According to MACE-MPA-0 (machine-learned potential), Ca2IrRhO6 (C2/m) has a mixing energy relative to CaIrO3 and CaRhO3 in the Cmcm structure of -7.479 meV atom⁻¹.